Computed values

According to r²SCAN, a Zn atom (bonded to 4 O; 3.40 Å from the defect) at an O vacancy (charge 0; the missing O was bonded to 3 In; nearest metals In at 1.7 Å, In at 1.9 Å, In at 2.0 Å, Zn at 3.1 Å and Zn at 3.4 Å) in low-density a-InGaZnO₄ (ρ = 4.75 g/cm³) (remark: not checked against measurements; a learned potential made the glass; with the core hole its sign may differ) has an initial-state contribution to the Zn 1s binding energy shift from the average over Zn atoms in the defect-free film of 0.47 eV and an initial-state Zn 1s core-level binding energy shift relative to the same atom in the defect-free structure of 0.08 eV.

According to r²SCAN, a Zn atom (bonded to 4 O; 3.69 Å from the defect) at an O vacancy holding one H (charge -1; as H on metal; the missing O was bonded to 4 Zn; nearest metals Zn at 1.1 Å, Zn at 1.6 Å, Zn at 2.2 Å, Zn at 3.2 Å and Zn at 3.3 Å) in a-InGaZnO (In:Ga:Zn = 1:1:4) (remark: not checked against measurements; a learned potential made the glass; metals trap two of the electrons, and in HSE06 such forms are almost never as stable as charge +1; includes a lasting rearrangement of the glass; without the cell's charged background, about 0.2 eV higher per unit of positive charge; with the core hole its sign may differ) has an initial-state contribution to the Zn 1s binding energy shift from the average over Zn atoms in the defect-free film of 0.05 eV and an initial-state Zn 1s core-level binding energy shift relative to the same atom in the defect-free structure of -0.07 eV.

At the r²SCAN level, a Zn atom (bonded to 4 O; 3.50 Å from the defect) (the lower in shift of 2 such) at interstitial H (charge -1; as H on metal; nearest metals In at 1.8 Å, In at 2.5 Å, In at 2.9 Å, In at 3.2 Å and Zn at 3.3 Å) in a-InGaZnO (In:Ga:Zn = 2:1:3) (remark: not checked against measurements; a learned potential made the glass; usually not the lowest form at this charge; without the cell's charged background, about 0.2 eV higher per unit of positive charge; with the core hole its sign may differ) shows an initial-state contribution to the Zn 1s binding energy shift from the average over Zn atoms in the defect-free film of 0.04 eV and an initial-state Zn 1s core-level binding energy shift relative to the same atom in the defect-free structure of 0.25 eV.

At the r²SCAN level, a Zn atom (bonded to 6 O; to 5 O without the defect; 2.45 Å from the defect) at interstitial H (charge -1; as a hydroxyl; nearest metals Zn at 2.5 Å, In at 2.6 Å, In at 2.6 Å, Ga at 2.7 Å and Zn at 2.9 Å) in a-InGaZnO (In:Ga:Zn = 5:1:6) (remark: not checked against measurements; a learned potential made the glass; it may ionize in a larger cell; metals trap two of the electrons, and in HSE06 such forms are almost never as stable as charge +1; without the cell's charged background, about 0.2 eV higher per unit of positive charge; with the core hole its sign may differ) shows an initial-state contribution to the Zn 1s binding energy shift from the average over Zn atoms in the defect-free film of -0.43 eV and an initial-state Zn 1s core-level binding energy shift relative to the same atom in the defect-free structure of -0.42 eV.